Compound & Case & Method & Remark & Result \\
\hline
bare α-Al2O3(0001) & ordered monolayer of the thiol C6H5F9S (R-SH → RS* + H*, R = 1H,1H,2H,2H-perfluorohexyl, H* on a surface anion) & optB88-vdW on rev-vdW-DF2 geometries & not checked against measurements; a small difference, which magnifies errors & differential reaction energy per molecule from 2.04 to 2.56 molecules/nm² (negative = favorable) -2.5 eV; differential reaction energy per molecule from 2.56 to 3.41 molecules/nm² (negative = favorable) -1.5 eV \\
bare Cu(111) & ordered monolayer of the alkyne C10H18 (R-C≡CH → RCC* + ½ H2, R = octyl) & r2SCAN+rVV10 on rev-vdW-DF2 geometries & not checked against measurements; a small difference, which magnifies errors & differential reaction energy per molecule from 3.64 to 4.55 molecules/nm² (negative = favorable) -1.2 eV; differential reaction energy per molecule from 4.55 to 5.21 molecules/nm² (negative = favorable) -1.8 eV \\
bare TiN(100) & inhibitor layer of pentanenitrile (bound by BuCN → C5H8N* + ½ H2), 1.78 nm² cell & r2SCAN+rVV10 & this method missed its lab check on layers' densities and losses & reaction energy per molecule for raising the grafting density from 0 to 0.6 nm⁻² -1.24 eV; reaction energy per molecule for raising the grafting density from 0.6 to 1.1 nm⁻² -1.28 eV; reaction energy per molecule for raising the grafting density from 1.1 to 1.7 nm⁻² -1.27 eV; reaction energy per molecule for raising the grafting density from 1.7 to 2.2 nm⁻² -1.39 eV; reaction energy per molecule for raising the grafting density from 2.2 to 2.8 nm⁻² -1.18 eV; reaction energy per molecule for raising the grafting density from 2.8 to 3.4 nm⁻² -0.45 eV \\
bare Mo(110) surface & inhibitor layer of diethyl disulfide (bound by Et2S2 → 2 C2H5S*), 1.54 nm² periodic slab model & rev-vdW-DF2//r2SCAN+rVV10 & r2SCAN+rVV10 missed its lab check on layers' densities and losses & reaction energy per molecule for raising the grafting density from 0 to 0.7 nm⁻² -5.36 eV; reaction energy per molecule for raising the grafting density from 0.7 to 1.3 nm⁻² -5.26 eV; reaction energy per molecule for raising the grafting density from 1.3 to 2 nm⁻² -5.08 eV; reaction energy per molecule for raising the grafting density from 2 to 2.6 nm⁻² -4.24 eV; reaction energy per molecule for raising the grafting density from 2.6 to 3.3 nm⁻² -2.86 eV \\
clean TiO$_{2}$ anatase (101) & ordered monolayer of the thiol C18H38S (R-SH → RS* + H*, R = octadecyl, H* on a surface anion) & BEEF-vdW on rev-vdW-DF2 geometries & not checked against measurements; a small difference, which magnifies errors; at one density or more, protons moved, so the layer isn't quite the equation's product & differential reaction energy per molecule from 2.58 to 3.45 molecules/nm² (negative = favorable) -1.5 eV \\
bare W(110) & inhibitor layer of phenylphosphonic acid (bound by PhPO3H2 → PC6H6O3* + ½ H2), 1.48 nm² cell & rev-vdW-DF2//r2SCAN+rVV10 & r2SCAN+rVV10 missed its lab check on layers' densities and losses & reaction energy per molecule for raising the grafting density from 0 to 0.7 nm⁻² -4.81 eV; reaction energy per molecule for raising the grafting density from 0.7 to 1.3 nm⁻² -4.92 eV; reaction energy per molecule for raising the grafting density from 1.3 to 2 nm⁻² -4.45 eV; reaction energy per molecule for raising the grafting density from 2 to 2.7 nm⁻² -1.41 eV \\
bare Ru(0001) surface & inhibitor layer of butanethiol (bound by BuSH → C4H9S* + ½ H2), 1.57 nm² periodic slab model & optB88-vdW//r2SCAN+rVV10 & r2SCAN+rVV10 missed its lab check on layers' densities and losses & reaction energy per molecule for raising the grafting density from 0 to 0.6 nm⁻² -2.60 eV; reaction energy per molecule for raising the grafting density from 0.6 to 1.3 nm⁻² -2.53 eV; reaction energy per molecule for raising the grafting density from 1.3 to 1.9 nm⁻² -2.50 eV; reaction energy per molecule for raising the grafting density from 1.9 to 2.5 nm⁻² -2.48 eV; reaction energy per molecule for raising the grafting density from 2.5 to 3.8 nm⁻² -2.21 eV; reaction energy per molecule for raising the grafting density from 3.8 to 4.4 nm⁻² -2.13 eV \\
unmodified Cu$_{2}$O (111) surface & ordered monolayer of the phosphonic acid C11H26NO3P (R-PO(OH)2 → RPO3H* + H*, R = 11-aminoundecyl, H* on a surface anion) & BEEF-vdW on rev-vdW-DF2 geometries & not checked against measurements; a non-stoichiometric surface may be more stable; a small difference, which magnifies errors; at one density or more, not every molecule is bonded to the surface; at one density or more, protons moved, so the layer isn't quite the equation's product; at one density or more, includes a rearrangement of the surface & differential reaction energy per molecule from 3.23 to 4.84 molecules/nm² (negative = favorable) -1.0 eV \\
a-SiO$_{2}$ (4.1 OH/nm²) & inhibitor layer of hexanethiol (bound by HexSH + OH* → C6H13S* + H2O), 1.45 nm² periodic slab model & r2SCAN+rVV10 & this method missed its lab check on layers' densities and losses; one patch of a glass that a learned potential made; the full layer is unfavourable at 200 °C and 100 Pa; the slab has a lower form; this layer may not form & reaction energy per molecule for raising the grafting density from 2.8 to 3.4 nm⁻² 0.38 eV; reaction energy per molecule for raising the grafting density from 3.4 to 4.1 nm⁻² 1.03 eV \\
amorphous Si3N4 with 4.3 NH2 and 4.3 NH per nm² & inhibitor layer of pyrrole (bound by pyrrole → C4H4N* + H*, opening a bond of the surface), 1.16 nm² cell & optB88-vdW//r2SCAN+rVV10 & r2SCAN+rVV10 missed its lab check on layers' densities and losses; one more molecule would fit; one patch of a glass that a learned potential made; sensitive to the site; the slab has a lower form; this layer may not form & reaction energy per molecule for raising the grafting density from 0.9 to 1.7 nm⁻² -1.15 eV; reaction energy per molecule for raising the grafting density from 1.7 to 2.6 nm⁻² -0.14 eV \\
pristine Ag(111) & ordered monolayer of the phosphonic acid C12H27O3P (R-PO(OH)2 → RPO3H* + ½ H2, R = dodecyl) & optB88-vdW on rev-vdW-DF2 geometries & not checked against measurements; a small difference, which magnifies errors & differential reaction energy per molecule from 3.47 to 3.97 molecules/nm² (negative = favorable) -2.8 eV; differential reaction energy per molecule from 3.97 to 4.63 molecules/nm² (negative = favorable) -2.4 eV \\
bare rutile SnO2(110) & ordered monolayer of the thiol C12H26S (R-SH → RS* + H*, R = dodecyl, H* on a surface anion) & r2SCAN+rVV10 on rev-vdW-DF2 geometries & not checked against measurements; sensitive to the slab's thickness; a small difference, which magnifies errors; at one density or more, the slab's gap closes, so charge may pass between its sides & differential reaction energy per molecule from 3.11 to 4.66 molecules/nm² (negative = favorable) -1.1 eV \\
WO$_{3}$(001) (monoclinic, clean surface) & ordered monolayer of the sulfonic acid C18H38O3S (R-SO3H → RSO3* + H*, R = octadecyl, H* on a surface anion) & BEEF-vdW on rev-vdW-DF2 geometries & not checked against measurements; a small difference, which magnifies errors; at one density or more, protons moved, so the layer isn't quite the equation's product & differential reaction energy per molecule from 1.84 to 3.69 molecules/nm² (negative = favorable) -2.0 eV \\
HfO$_{2}$(001) (monoclinic, clean surface) & ordered monolayer of the phosphonic acid C11H25O4P (R-PO(OH)2 → RPO3H* + H*, R = 11-hydroxyundecyl, H* on a surface anion) & rev-vdW-DF2 & not checked against measurements; a small difference, which magnifies errors; at one density or more, includes a rearrangement of the surface; at one density or more, protons moved, so the layer isn't quite the equation's product & differential reaction energy per molecule from 2.53 to 3.79 molecules/nm² (negative = favorable) -3.9 eV \\
Si(100)-(2×1) with H-Si-Si-H surface dimers (one H per dimer atom) & inhibitor layer of aniline (bound by aniline → C6H6N* + H*, opening a bond of the surface), 1.18 nm² periodic slab model & rev-vdW-DF2//r2SCAN+rVV10 & r2SCAN+rVV10 missed its lab check on layers' densities and losses; this layer may not form & reaction energy per molecule for raising the grafting density from 0 to 0.8 nm⁻² -0.56 eV; reaction energy per molecule for raising the grafting density from 0.8 to 1.7 nm⁻² -0.86 eV; reaction energy per molecule for raising the grafting density from 1.7 to 2.5 nm⁻² -0.35 eV; reaction energy per molecule for raising the grafting density from 2.5 to 3.4 nm⁻² -0.43 eV \\
hydroxylated hexagonal La$_{2}$O$_{3}$(0001) (10.0 OH/nm²) & inhibitor layer of aniline (bound by aniline + OH* → C6H6N* + H2O), 1.20 nm² periodic slab model & optB88-vdW//r2SCAN+rVV10 & r2SCAN+rVV10 missed its lab check on layers' densities and losses; sensitive to the site; the slab has a lower form & reaction energy per molecule for raising the grafting density from 0 to 0.8 nm⁻² 0.14 eV; reaction energy per molecule for raising the grafting density from 0.8 to 1.7 nm⁻² 0.31 eV; reaction energy per molecule for raising the grafting density from 1.7 to 2.5 nm⁻² 0.21 eV \\
pristine Co(0001) & ordered monolayer of the phosphonic acid C6H7O3P (R-PO(OH)2 → RPO3* + H2, R = phenyl) & rev-vdW-DF2 & not checked against measurements; a small difference, which magnifies errors & differential reaction energy per molecule from 3.17 to 3.81 molecules/nm² (negative = favorable) -1.9 eV; differential reaction energy per molecule from 3.81 to 4.76 molecules/nm² (negative = favorable) -2.9 eV \\